First-principles data

Task: estimate the PET-MAD (a learned potential) result for the Si⁰–Si²⁺–O pathway for silicon migration in model D of the Si(110)–SiO2 interface (case 25: r_Si–Si = 2.35 Å, θ_Si–O–Si = 134°).
Answer: formation energy relative to the atom in crystalline Si 2.56 eV and energy change in the hop 0.820 eV

Task: estimate the HSE06 result for B hopping along Si³⁺-Si³⁺-Se(for O) at a thick Si(001)/SiO2 interface, model G (entry 3: Si-Si 2.28 Å, Si-O-Si 126°).
Answer: formation energy relative to the atom in crystalline Si 2.13 eV, energy change in the hop 0.850 eV and migration barrier 1.93 eV

Task: estimate the HSE06 (CP2K, on relaxed structures, arrangements: 3) result for the bismuth diffusion jump along Si⁰–Si¹⁺–O in SiO2/Si(001) interface model B (entry 66, d(Si–Si) = 2.44 Å, ∠Si–O–Si = 167°).
Answer: formation energy relative to the atom in crystalline Si 1.96 eV

Q: What does HSE06 (CP2K, on relaxed structures) give for the B migration path Si(0)-Si(+2)-O at the SiO2-on-Si(001) interface (model A, entry 20, Si-Si spacing 2.36 Å, Si-O-Si angle 139 deg)?
A: The formation energy relative to the atom in crystalline Si is 2.35 eV.

Q: What does HSE06 (VASP, on relaxed structures, arrangements: 3) give for S migration along the Si¹⁺–O–Si⁴⁺ path at the Si(110)/SiO2 interface (model C, crossing 10, ∠Si–O–Si = 135°)?
A: The formation energy relative to the atom in crystalline Si is 0.91 eV.

Task: estimate the HSE06 (VASP, on relaxed structures) result for the Si⁴⁺–O–Si⁴⁺ diffusion path of arsenic across site 1 (Si–O–Si = 119°) in a-SiO2 structure A.
Answer: formation energy relative to the atom in crystalline Si 3.38 eV

Task: estimate the HSE06 (CP2K, on a learned potential's structure) result for P diffusion at the SiO2/Si(110) interface via Si²⁺-O-Si²⁺ (model A, across 24: ∠Si-O-Si = 146°).
Answer: formation energy relative to the atom in crystalline Si 4.17 eV

Q: What does PET-MAD (a learned potential) give for H hopping along O-Si⁴⁺-O at a Si(001)/SiO2 interface, model A (around 20: Si-O-Si 144° and 132°) at +1.0% strain?
A: The formation energy relative to the atom in crystalline Si is -0.21 eV.

Q: What does r2SCAN (VASP, relaxed, repeats: 2x1x1, spin orbit: False) give for the Si⁰–Si²⁺–O migration pathway for gallium at the interface of (001)-oriented silicon with SiO2 (model B, entry 34: Si–Si = 2.34 Å, Si–O–Si = 145°)?
A: The formation energy relative to the atom in crystalline Si is 2.43 eV.

Q: What does HSE06 (VASP, on relaxed structures, arrangements: 3) give for As hopping along O-Si⁴⁺-S(for O) at a Si(110)/SiO2 interface, model B (around 20: Si-O-Si 138° and 142°) at -5.0% strain?
A: The formation energy relative to the atom in crystalline Si is 3.12 eV.

Q: What does HSE06 give for the C migration path Si(0)-Si(+2)-O at the SiO2-on-Si(001) interface (model A, entry 38, Si-Si spacing 2.34 Å, Si-O-Si angle 143 deg)?
A: The formation energy relative to the atom in crystalline Si is 1.15 eV, the energy change in the hop is 3.55 eV and the migration barrier is 3.78 eV.

Q: What does HSE06 give for As hopping along Si³⁺-NH(for O)-Si³⁺ at a Si(110)/SiO2 interface, model G (across 4: Si-O-Si 125°)?
A: The formation energy relative to the atom in crystalline Si is 5.10 eV.

Task: estimate the HSE06 result for germanium diffusion via the Si²⁺–O–Si⁴⁺ bridge (across site 19, ∠Si–O–Si = 144°) in Si(001)/SiO2 interface model A.
Answer: formation energy relative to the atom in crystalline Si 4.71 eV

Q: What does HSE06 (CP2K, on relaxed structures) give for Pt hopping along Si³⁺-O-Si³⁺ at a Si(110)/SiO2 interface, model B (across 28: Si-O-Si 139°) at +0.5% strain?
A: The formation energy relative to the atom in crystalline Si is 2.76 eV.

Q: What does HSE06 give for the Se migration path Si(0)-Si(+2)-O at the SiO2-on-Si(001) interface (model A, entry 30, Si-Si spacing 2.39 Å, Si-O-Si angle 141 deg)?
A: The formation energy relative to the atom in crystalline Si is -0.31 eV, the energy change in the hop is 0.950 eV and the migration barrier is 2.04 eV.

Q: What does r2SCAN (VASP, relaxed, arrangements: 3) give for iodine migration via Si³⁺–Si³⁺–O in a-SiO2 with an O vacancy (entry 3, d(Si–Si) = 2.32 Å, ∠Si–O–Si = 119°)?
A: The formation energy relative to the atom in crystalline Si is -1.75 eV.